First-principles data

Hf4AlN3 (P63/mmc, No. 194), neutral nitrogen-site vacancy (V(N)) (site 1 of 2), calculated in a cell of 48 atoms
functional: PBE
mean outward NN displacement Δr around the defect: 0.043 Å
max. displacement of host atoms: 0.047 Å

K2As2SnS6 (P-3), neutral K vacancy, 33-atom cell
functional: PBE
mean outward NN displacement Δr around the defect: -0.071 Å
max. displacement of host atoms: 0.388 Å

ordered Ge0.4Si0.6 (P-1, No. 2), neutral silicon-site vacancy (V(Si)) (site 3 of 3), calculated in a cell of 30 atoms
functional: PBEsol
mean outward NN displacement Δr around the defect: -0.394 Å
max. displacement of host atoms: 0.636 Å

Co4Al3Fe (Im-3m, No. 229), neutral cobalt antisite on the aluminum site (Co(Al)), calculated in a cell of 32 atoms
functional: PBE
mean outward NN displacement Δr around the defect: -0.028 Å
max. displacement of host atoms: 0.028 Å

Ta3TiC4 (Cmmm, No. 65), neutral tantalum-site vacancy (V(Ta)) (site 1 of 2), calculated in a cell of 32 atoms
functional: r2SCAN
mean outward NN displacement Δr around the defect: 0.059 Å
max. displacement of host atoms: 0.144 Å

α-AgCuPO4, neutral silver antisite on the phosphorus site (Ag(P)), calculated in a cell of 28 atoms
functional: r2SCAN
mean outward NN displacement Δr around the defect: 0.440 Å
max. displacement of host atoms: 0.789 Å

ordered InGa0.5Al0.5O3 (P-6m2, No. 187), neutral oxygen-site vacancy (V(O)) (next to 3 Ga), calculated in a cell of 30 atoms
functional: PBE
mean outward NN displacement Δr around the defect: -0.097 Å
max. displacement of host atoms: 0.099 Å

ordered Sn0.25Ge0.75Se0.25Te0.75 (P1, No. 1), neutral germanium-site vacancy (V(Ge)) (site 3 of 3), -1% biaxial epitaxial strain on (001) (ordered-phase indexing), 32-atom simulation cell
functional: PBE
mean outward NN displacement Δr around the defect: 0.026 Å
max. displacement of host atoms: 0.249 Å